HSE06-D3(BJ)//r2SCAN+rVV10 gives the reaction Si3H8(g) → SiH(SiH3)2* + H* (dissociative adsorption; SiH(SiH3)2 goes to the Ge atom and H to the Si atom) at neighbouring atoms of two dimers in one row (bare Si and bare Ge) on unpassivated, adsorbate-free Si(001) surface, 2×1 (2.36 nm² cell) (remark: not checked against measurements) a pre-reaction adsorption energy, negative when bound of -1.03 eV.

RPBE//r2SCAN+rVV10 gives the etch step (*O)2GeF2 + H2O(g) → (*O)GeF2(OH) + *OH (H2O breaking the Ge-O back bond; once the site has reacted with 1 HF; Ge in place of the reacting Si atom) on α-cristobalite SiO2(101) with 4.9 single silanols per nm² (1.63 nm² cell) (remark: not checked against measurements) an initial-state adsorption energy Ead (negative for binding) of 0.12 eV, an E(product) − E(separated reactants) of 0.46 eV and a net energy change from non-interacting reactants to product at the preferred site among those tested of -0.11 eV.

rev-vdW-DF2//r2SCAN+rVV10 gives the reaction GeH4(g) → GeH3* + H* (dissociative adsorption) at facing atoms of two dimer rows (bare Si and bare Si) on unpassivated, adsorbate-free Si(001) surface, 2×1 (2.36 nm² cell) (remark: not checked against measurements) a pre-reaction adsorption energy, negative when bound of -0.42 eV.